DFT results

Compound	Symmetry	Functional	Result
CoKO2	I-42d, tetragonal	r2SCAN	net spin moment 0.00 μB/atom
CsCl-type OsZr	-	r2SCAN	net spin moment 0.00 μB/atom
MnCo5BeSi	P4/mmm	r2SCAN	ρ 7.66 g/cc; cohesive energy 4.67 eV per atom; electronic density of states at the Fermi level N(EF) 0.26 per eV per atom
CsCl-type cobalt monosilicide	-	r2SCAN	strain ε of the best symmetry-retaining coincidence lattice with Si(111) 1.5 %; MCIA on the silicon (111) substrate for mismatch up to 2% 13 Å²; ε_misfit for the best simple lattice match to Si(111) without symmetry breaking 1.5 %; misfit strain for the best simple lattice match to Si(111) 1.5 %